First-principles data

BAl3P2Sb2 (Cm) was studied in GGA-PBEsol, where its softest optical mode frequency at q = 0 (negative if unstable) equals 38.39 1/cm.

Within r2SCAN+D3(BJ), Pt2Sn3S8Se2 (P3m1) is found to have an a of 3.643 angstrom, a c of 28.50 angstrom, a ρ of 5.883 g/cm^3, a mean nearest-neighbour (NN) spacing of 2.516 angstrom, a shortest Pt–neighbor distance in the first coordination shell of 2.409 angstrom and a maximum first-shell Pt–neighbour separation r_max of 2.485 angstrom.